AgBSe2 (C2/c) was studied in DFT (PBEsol), where its bulk modulus equals 55 GPa. Within MACE-MPA-0 (machine-learned potential), ZnAl4As4Te (R3m) is found to have a bulk modulus of 72 GPa. Rb2NaFeBr6 (Fm-3m) (on the lattice of Cs2NaFeBr6) was studied in PET-OMat-S (machine-learned potential), where its bulk modulus equals 16 GPa. Ir4Cd3Si (I4/mmm) was studied in DFT (PBEsol), where its bulk modulus equals 207 GPa. Within DFT (PBEsol), Co5CuAg6 (Cmmm) is found to have a bulk modulus of 145 GPa. AgPd5AlGa (I4mm) was studied in PET-OMat-S (machine-learned potential), where its bulk modulus equals 138 GPa. Within PET-MAD-S 1.6 (machine-learned potential), Ti2Zr2CN3 (R-3m) is found to have a bulk modulus of 249 GPa. Fe2Pd5 (Immm) was studied in EAM (force field), where its bulk modulus equals 194 GPa. CaPtInSn (Cmc2_1) (at 2 GPa) was studied in PET-MAD-S 1.6 (machine-learned potential), where its bulk modulus equals 74 GPa. Within DFT (PBEsol), MgGa2 (I4/mmm) is found to have a bulk modulus of 54 GPa. La2Rh3Cd (R-3m) was studied in HSE06 hybrid DFT, where its bulk modulus equals 101 GPa. Within DFT (PBEsol), Ir4Mg3Si (I4/mmm) (on the lattice of Ir4Zn3Si) is found to have a bulk modulus of 244 GPa.